| compound | symmetry | system | theory | remark | result |
|---|---|---|---|---|---|
| VMoC | I$\bar{4}$m2 | - | DFT (PBE) | - | atomic volume 12.0 Å3/atom |
| In3Ga | Cmmm | - | WC | without LO-TO splitting | highest Γ-point phonon frequency 126 cm^-1 |
| SbFe$_3$O$_6$ | R3 | - | PET-OMat-S (machine-learned potential) | - | atomic volume 11.5 Å3/atom |
| MnHfNb$_2$O$_8$ | P2 | - | PBE+U | - | net magnetization 0.00 μB/atom |
| cubic GeTiO$_3$ | - | - | DFT-LDA | - | polycrystalline shear modulus in the Voigt-Reuss-Hill approximation 93.35 GPa; Young's modulus (Voigt–Reuss–Hill average) 244.0 GPa; stiffness matrix element C11 373.2 GPa; stiffness matrix element C12 129.7 GPa; stiffness matrix element C44 78.06 GPa |
| V$_6$AlSb | Pm$\bar{3}$ | +1.5% biaxial strain in the (111) plane | DFT (PBE) | - | near-Fermi-level density of states (DOS, window half-width ≈ 0.2 eV) 1.462 states/eV per atom; energy relative to the unstrained structure 1.670 meV/atom; mean in-plane stress (negative in compression) 1.958 GPa |
| SnAgLa3S7 | P6_3 | - | MACE-MPA-0 (machine-learned potential) | - | heat of formation -1.52 eV/atom |
| Ag$_2$IBr | Imma | - | PBE+D3 | - | energy relative to the P4/nmm ordering -3.282 meV/atom |